{"formula": "V5Ge2B", "sg": "I4/mcm", "xc": "DFT-r2SCAN", "NN B–B separation [Å]": 2.25, "NN V–V separation [Å]": 2.25, "first-neighbor distance r(V–B) [Å]": 2.30, "first-neighbor distance r(V–Ge) [Å]": 2.49}
{"formula": "Ba6Sr5", "sg": "Immm", "xc": "DFT-r2SCAN", "first-neighbor distance r(Ba–Sr) [Å]": 4.17, "NN Ba–Ba separation [Å]": 4.23, "NN Sr–Sr separation [Å]": 4.29}
{"formula": "LiCeBi2", "sg": "P4/nmm", "xc": "r2SCAN+rVV10", "first-neighbor distance r(Li–Bi) [Å]": 2.86, "NN Bi–Bi separation [Å]": 3.18, "first-neighbor distance r(Ce–Bi) [Å]": 3.35}
{"formula": "CaYAgTe3", "sg": "Cmcm", "xc": "r2SCAN+rVV10", "first-neighbor distance r(Ag–Te) [Å]": 2.76, "first-neighbor distance r(Y–Te) [Å]": 3.09, "first-neighbor distance r(Ca–Te) [Å]": 3.22}